TlInAl2Br8 (space group P-1); LDA (remark: doubtful: it includes the strain energy of another functional's geometry); ΔE_mix vs. C2/m TlAlBr4 and C2/m InAlBr4: 0.098 meV per atom